Calculated properties

formula & system & theory & Si(central)–Sb(leaving) Wiberg index & partial charge on the central Si from IAO population analysis [e] & IAO charge on the leaving Sb [e] & forming-bond Si–O Wiberg index \\
\hline
first transition state in the aqueous oxidation of the Si-Sb bond of SiH2(OH)-SbH2 (a cluster model of antimony-doped silicon) by peracetic acid & 3 further explicit waters, etchant at 1 mol/L, multistep oxidation; at this point: Si-O forms and H transfer & ωB97M-V/SMD//B3LYP-D4 & 0.94 & 0.88 & 0.14 & 0.24 \\